monoclinic Hf$_2$CuGe(010) (P2$_1$/m, no. 11), 11.2 Å film / HSE06 / calculated energy band gap: 0.00 eV